HSEsol gives Mg3CdO4 (Pm-3m) a theoretical lowest direct band-gap energy E_dir of 4.375 eV.